Simulation summary

formula  symmetry  system  method  remark  result  experimental value
GeSb$_{2}$Te$_{4}$  R3m  -  rev-vdW-DF2  -  lattice constant a 4.282 Å; lattice constant c 41.26 Å; density 6.285 g/cm³; mean distance to the nearest neighbour 2.992 Å; shortest distance from Sb to its first shell of neighbours 3.012 Å; longest distance from Sb to its first shell of neighbours 3.208 Å  GeSb2Te4 (stable, layered, R-3m): density = 6.467 g/cm³ (calculated from lattice parameters)
MoSSe  Cm  -  PBE+D3(BJ)  -  lattice constant a 25.46 Å; lattice constant b 3.212 Å; lattice constant c 5.559 Å; density 6.188 g/cm³; mean distance to the nearest neighbour 2.441 Å; β of the conventional cell 102.2 °  -
R-Nb$_{2}$O$_{5}$  -  +1% equibiaxial strain in (001)  GGA-PBE  doubtful: the pseudopotential, basis or grid may have caused an error  lattice constant a 13.03 Å; lattice constant b 3.873 Å; lattice constant c 4.010 Å; density 4.362 g/cm³; mean distance to the nearest neighbour 1.857 Å; shortest distance from Nb to its first shell of neighbours 1.763 Å  unstrained Nb2O5 (monoclinic): density = 4.6 g/cm³
HfZrTiGeO$_{8}$  I$\bar{4}$  -  GGA-PBEsol  -  lattice constant a 4.907 Å; lattice constant c 10.43 Å; density 6.855 g/cm³; mean distance to the nearest neighbour 1.874 Å; shortest distance from Ti to its first shell of neighbours 1.857 Å; longest distance from Ti to its first shell of neighbours 1.857 Å  -